Computed values

## bare Ir(111) surface, band of the antisymmetric deformation of CH3 bonded to Si (6 modes per cell) at the reacting site before the step Cl* + SiMe3* → SiMe3Cl (earlier: SiMe3Cl dissociates at its bond to Cl), lateral cell size 1.0 nm²
PBEsol results
remark: not checked against measurements
infrared intensity (per cell, field normal to the surface): 3.2 km/mol

## alpha-quartz SiO2 in P3221, S on O's site next to a vacancy of O, charge +1, spin 1/2, about C1 symmetry, nucleus: O with 2 Si at 1.61 Å, 1.61 Å from the atom with the most spin
HSE06 results
remark: this charge is never the stable one
principal ¹⁷O hyperfine value (smallest in size): -42.7 MHz
principal ¹⁷O hyperfine value (middle in size): -43.8 MHz
principal ¹⁷O hyperfine value (largest in size): -67.2 MHz
core-polarization part of the isotropic ¹⁷O hyperfine coupling: 5.44 MHz

## ruthenium aluminide in Pm-3m, #221, substitutional Cr impurity at the Al site (CrAl), chemical potentials bounded by the elemental phases or spontaneous vacancy formation, competing compounds not considered
optB86b-vdW on r2SCAN geometries results
remark: not checked against measurements
solution energy (Ru-rich, Cr from bulk Cr): -0.07 eV
solution energy (Al-rich, Cr from bulk Cr): 1.18 eV

## GeSe2 (amorphous), reaction Se-Se + CH3OH → Se-OCH3 + H-Se of one molecule with one Se-Se bond, at one 2.31 Å bond picked for a low product, with the attacked Se bonded to 1 Se and 1 Ge, and the leaving Se to 1 Se and 1 Ge at an angle of 108° to the bond
transition-state theory on r2SCAN+rVV10 results
remark: not checked against measurements; a learned potential made the glass; the highest of 2 saddles; no tunnelling or back reaction
log10 of the prefactor in s⁻¹ (including the zero-point term, 900 °C): 12.4